{"compound": "Ag2 Ca3 In7", "space_group": "R-3m", "method": "r2SCAN", "absorption cross section per particle volume (C_abs/V) for a small sphere immersed in water, 400 to 700 nm [μm²/μm³]": 16, "absorption cross section per particle volume (C_abs/V) for a small sphere immersed in water, 700 to 1350 nm [μm²/μm³]": 4.1}